Simulation summary

Within DFT (r2SCAN), Au4InCuNi6 (No. 25) (remark: doubtful: it includes the strain energy of another functional's geometry) is found to have an energy of mixing from Ni6CuIn5 and Ni6CuAu5 in the Pmm2 structure of -21.68 meV/atom.